Computed values

| Formula | Space group | Functional | net magnetization [μB per atom] |
|---|---|---|---|
| ThTaMoO6 | Pna21, No. 33 | r2SCAN+U+rVV10 | 0.0 |